First-principles data

Calculations on an In atom (bonded to 5 O; 3.93 Å from the defect) at interstitial H (charge +1; as a hydroxyl; nearest metals In at 2.7 Å, In at 2.8 Å, Zn at 2.9 Å, In at 3.2 Å and In at 3.6 Å) in low-density amorphous InGaZnO4 (4.75 g/cm³) with LAK on r2SCAN geometries (remark: such values missed their lab check, which had only other elements; a learned potential made the glass; includes a lasting rearrangement of the glass) yield a C_Q (e²qQ/h) of ¹¹⁵In of 220 MHz.